First-principles data

r²SCAN+rVV10 gives trimethylgallium adsorbed on a full inhibitor layer of aniline (bound by aniline + OH* → C6H6N* + H2O; 4.2 per nm²), less one molecule per cell, on a-HfO2 with a surface OH coverage of 6.7 per nm² (surface cell area 1.19 nm²) (remark: not checked against measurements; one patch of a glass that a learned potential made) a molecular adsorption energy (negative if bound) of -0.70 eV.
r²SCAN+rVV10 predicts that MoCl5 adsorbed on a full inhibitor layer of (3-aminopropyl)triethoxysilane (bound by APTES → SiC7H18NO2* + C2H5O*; 1.3 per nm²), less one molecule per cell, on bare W(110) (1.48 nm² cell) (remark: not checked against measurements) has a molecular adsorption energy (negative if bound) of -7.13 eV.
r²SCAN+rVV10 predicts that MoO2Cl2 adsorbed on a full inhibitor layer of (dimethylamino)trimethylsilane (bound by SiMe3(NMe2) → SiC5H14N* + H*; 2.7 per nm²) on bare CoSi2(111), ending in a Si-Co-Si trilayer (1.10 nm² cell) (remark: not checked against measurements; it binds more strongly between the inhibitors) has a molecular adsorption energy (negative if bound) of -0.48 eV.
rev-vdW-DF2//r²SCAN+rVV10 gives H2 adsorbed on a full inhibitor layer of 1,3-dimethylimidazol-2-ylidene (bound by IMe → C5H7N2* + ½ H2; 3.8 per nm²) on Ru (0001), bare (surface cell area 1.57 nm²) (remark: r2SCAN+rVV10 missed its lab check on layers' densities and losses) a molecular adsorption energy (negative if bound) of -0.06 eV.
r²SCAN+rVV10 gives bis(1-dimethylamino-2-propoxo)copper adsorbed on methylated amorphous SiO2 (a model of SiOCH), with 2.8 Si-CH3 and 1.4 OH per nm² (1.45 nm² cell) (remark: not checked against measurements; one patch of a glass that a learned potential made; the slab may have a lower form) a molecular adsorption energy (negative if bound) of -1.38 eV.
rev-vdW-DF2//r²SCAN+rVV10 predicts that H2 adsorbed on a full inhibitor layer of thiophene (bound by thiophene → C4H3S* + ½ H2; 3.9 per nm²) on bare TiN(100) slab (surface cell area 1.78 nm²) (remark: r2SCAN+rVV10 missed its lab check on layers' densities and losses) has a molecular adsorption energy (negative if bound) of -0.19 eV.
optB88-vdW//r²SCAN+rVV10 gives bis(acetylacetonato)dioxomolybdenum adsorbed on Pt (111), bare (surface cell area 1.67 nm²) (remark: not checked against measurements; its electronic state is in doubt) a molecular adsorption energy (negative if bound) of -1.72 eV.
r²SCAN+rVV10 gives H2 adsorbed on amorphous Si3N4 with 4.3 NH2 and 4.3 NH per nm², carrying the product of N-H* + Ru(cymene)(chd) → N-Ru(cymene)(chd·H)* (surface cell area 1.16 nm²) (remark: not checked against measurements; one patch of a glass that a learned potential made; the reference surface relaxed to a lower form; the slab has a lower form) a molecular adsorption energy (negative if bound) of -0.11 eV.
rev-vdW-DF2//r²SCAN+rVV10 predicts that dimethylbis(methylcyclopentadienyl)hafnium adsorbed on a full inhibitor layer of butanethiol (bound by BuSH → C4H9S* + ½ H2; 6.1 per nm²) on Cu (111), bare (surface cell area 1.48 nm²) (remark: not checked against measurements) has a molecular adsorption energy (negative if bound) of -0.45 eV.
r²SCAN+rVV10 predicts that H2 adsorbed on hydroxylated monoclinic ZrO2(-111), with 4.5 bridging OH per nm², carrying the product of O-H* + Ru(dmpd)2 → O-Ru(dmpd)* + Hdmpd (surface cell area 1.33 nm²) (remark: not checked against measurements; includes a rearrangement of the surface; the precursor's own reaction is doubtful) has a molecular adsorption energy (negative if bound) of -0.48 eV.
rev-vdW-DF2//r²SCAN+rVV10 gives tris(tert-butoxy)(hydroxy)silane adsorbed on a full inhibitor layer of aniline (bound by aniline → C6H6N* + ½ H2; 2.6 per nm²) on Mo (110), bare (surface cell area 1.54 nm²) (remark: not checked against measurements) a molecular adsorption energy (negative if bound) of -0.84 eV.
r²SCAN+rVV10 gives (1-ethyl-1,4-cyclohexadiene)(ethylbenzene)ruthenium adsorbed on Co (0001), bare (surface cell area 1.47 nm²) (remark: the adsorbed molecule has a nearly broken bond) a molecular adsorption energy (negative if bound) of -2.25 eV.